Calculated properties

Within GGA-PBEsol, the cesium potassium rhodium chloride CsK₂RhCl₆ in R-3 (at 6 GPa) is found to have a volume of 23.4 Å³/atom. MoRh₆Ga intermetallic in P4/mmm was studied in N12, where its volume equals 13.8 Å³/atom. Within rVV10, CH2As4 in Pm is found to have a volume of 18.1 Å³/atom. HfZr3Zn2N2 in Cm was studied in PET-OMat-S (machine-learned potential), where its volume equals 16.1 Å³/atom. Within MACE-MPA-0 (machine-learned potential), CeSnO4 in P4/mmm is found to have a volume of 12.6 Å³/atom. the lanthanum copper indium oxide LaCu₂InO₄ in P-3m1 (-3% biaxial strain in the (0001) plane) was studied in SevenNet-0 (machine-learned potential), where its volume equals 15.8 Å³/atom. the scandium copper rhodium silicide Sc₂Cu₃RhSi₄ in C222 was studied in PET-OMat-S (machine-learned potential), where its volume equals 15.0 Å³/atom. Within r²SCAN, the tantalum niobium boride TaNb₂B₆ in R-3m is found to have a volume of 9.2 Å³/atom. Within r²SCAN, kesterite Cu₂ZnGeS₄ in I-4 (+3% biaxial strain in the (110) plane) is found to have a volume of 19.3 Å³/atom. Within HSE, the sodium lithium oxide NaLi₂O₃ in R32 is found to have a volume of 10.3 Å³/atom. the lanthanum tungsten fluoride LaWF₆ in Fm-3m was studied in GGA-PBEsol, where its volume equals 20.6 Å³/atom. Within r²SCAN+SOC, Ta₂Ti₂CN in Imm2 is found to have a volume of 13.4 Å³/atom.